First-principles data

r²SCAN+rVV10 gives the (110) face of AlGaNAs [P222_1] (thickness t = 3.6 Å) a calculated smallest direct gap of 2.847 eV.
LDA gives the point defect Te_S (site 2 of 2) in a sheet of HfS2Br2 (1 out of 12) (remark: doubtful: it includes the strain energy of another functional's geometry) a ΔE_sub of 1.04 eV.